{"compound": "orthorhombic K2AlF5·H2O", "space_group": "Cmcm", "method": "DFT-r2SCAN", "electron effective mass along [001] [m₀]": 0.54, "electron m* (∥ b) [m₀]": 0.56, "a-axis electron effective mass [m₀]": 0.57}
{"compound": "monoclinic Ba2Cd(HPO4)2(H2PO4)2", "space_group": "P21/c", "method": "DFT-r2SCAN", "effective mass of electrons at an angle of 22° to the crystallographic a axis [m₀]": 0.55, "electron effective mass m_e* at 7° to [101] [m₀]": 0.62, "electron m* (∥ b) [m₀]": 0.63}
{"compound": "monoclinic Ag3RuBr2F6", "space_group": "C2/m", "method": "DFT-r2SCAN", "electron effective mass m_e* at 15° to [101] [m₀]": 7.4, "electron m* (∥ b) [m₀]": 16}
{"compound": "Eu2GeSe4", "space_group": "P21/m", "method": "r2SCAN+rVV10", "effective mass of electrons at an angle of 5° to the crystallographic c axis [m₀]": 0.49, "electron m* (∥ b) [m₀]": 1.2, "m_e* at 5° from the (100) plane normal [m₀]": 2.8}
{"compound": "monoclinic Na2SrNpCl8", "space_group": "P2/m", "method": "r2SCAN+rVV10", "electron effective mass along [101] [m₀]": 11, "electron m* (∥ b) [m₀]": 13}
{"compound": "monoclinic C6H4Br2ClN", "space_group": "P21/c", "method": "r2SCAN+rVV10", "electron effective mass m_e* at 17° to [101] [m₀]": 1.5, "electron m* (∥ b) [m₀]": 5.8, "electron effective mass m_e* at 2° to [10−1] [m₀]": 6.4}
{"compound": "SrCaS2", "space_group": "P63/mmc", "method": "r2SCAN+rVV10", "effective mass of electrons in the (001) plane [m₀]": 0.57, "electron effective mass along [001] [m₀]": 0.45}
{"compound": "LiCu2TaSe4", "space_group": "P-42m", "method": "r2SCAN+rVV10", "effective mass of electrons in the (001) plane [m₀]": 1.3, "electron effective mass along [001] [m₀]": 0.67}